First-principles data

crystal; method; remark; result
SrSn0.75Ti0.25O3/Sr0.5Ca0.5Zr0.5Hf0.5O3 interface (substrate: SrSn0.75Ti0.25O3(001)); a dielectric-dependent hybrid with spin–orbit coupling; this method failed a lab check: barrier for electrons; conduction band offset E_c(second layer) − E_c(first layer) 0.987 eV
P4/mmm MnIr(110) on P63mc CdS(10-10); r2SCAN+rVV10; this method failed a lab check: work of separation; W_sep 1.76 J/m²
GaAs/Al0.375Ga0.625As interface (substrate: Al0.9375Ga0.0625As(001)); HSE06 with spin–orbit coupling; -; "conduction band offset E_c(second layer) − E_c(first layer) 0.292 eV; valence band offset E_v(first layer) − E_v(second layer) 0.223 eV; calculated E_g(first layer) 1.27 eV; calculated E_g(second layer) 1.79 eV"
interface between AgMg(110) and baddeleyite-structured HfO2(111); r2SCAN+rVV10; -; metal–substrate distance 1.71 Å